1. AlFe₁₄Si (P4/mmm, No. 123), Cr atom occupying a Fe lattice site (Cr_{Fe}) (site 3 of 5), site fraction 1/28: SevenNet-0 (machine-learned potential) substitution energy -0.09 eV
2. Ga₁₃C₂ (R3̄m, No. 166): r²SCAN+SOC electronic DOS in a window of about ±0.4 eV centered on the Fermi energy 0.287 states/eV per atom
3. TaIr3 (R-3m), (0001) surface, 4.5 Å film: r²SCAN+SOC electronic DOS in a window of about ±0.2 eV centered on the Fermi energy 1.129 states/eV per atom
4. Nb₂TiZrI₁₂ (C2/m, No. 12): r²SCAN+D3(BJ) heat of formation -1.04 eV/atom
5. wurtzite BeO (P63mc): DD-RSH-CAM 50th-percentile optical transition energy 18.76 eV
6. Ni₃Pd₂CoMn₂ (Pmm2, No. 25), neutral Ni monovacancy (V_{Ni}) (next to 4 Mn, 2 Ni and 6 Pd), relative to the pure elements, supercell of 32 atoms: r²SCAN+rVV10 (remark: doubtful: it includes the strain energy of another functional's geometry) formation energy 1.44 eV
7. germanium monosulfide (GeS) (R3m, No. 160), (112̄0) slab, d_slab = 11.3 Å: PET-OMAD-S (machine-learned potential) surface energy σ 0.31 J/m²
8. TaTi₂Ge₆ (C222, No. 21): hybrid DFT (HSE06) heat of formation -0.39 eV/atom